Computed values

| formula | symmetry | system | theory | work function [eV] |
|---|---|---|---|---|
| LiRh5In6 | Pmmn | (001) surface | r²SCAN+rVV10 | 4.04 |